Task: estimate the DFT-LDA result for CdPbSb2 [I-42d, #122].
Answer: density of states within about 0.2 eV of the Fermi energy 0.118 states/eV per atom

Q: What does r²SCAN give for 1T-PdSe2 [P-3m1, #164] (pressurized to 15 GPa)?
A: The density of states within about 0.2 eV of the Fermi energy is 0.401 states/eV per atom and the average Fermi velocity is 6.448 10⁵ m/s.